Calculated properties

Ti3Ta2Nb3C4 (space group P3m1), +3.6% biaxial strain in the (0001) plane, other dimensions held / vdW-DF2 / mean density of states in a window of roughly ±0.4 eV centred on E$_{F}$ 0.788 states/eV per atom
AuCuSn$_{2}$ (space group P-3m1), (0001) in-plane biaxial strain of +3% / DFT-PBEsol / mean density of states in a window of roughly ±0.4 eV centred on E$_{F}$ 0.354 states/eV per atom / strain energy per atom 17.21 meV per atom / average in-plane stress (σ$_{xx}$ + σ$_{yy}$)/2 (tensile > 0) 4.517 GPa